Calculated properties

r2SCAN+rVV10 predicts that P-62m Pd2Si(0001) on P-3m1 HfSe2(0001) (remark: this method failed a lab check: work of separation) has an ideal work of separation (W_sep) of 1.02 J/m^2.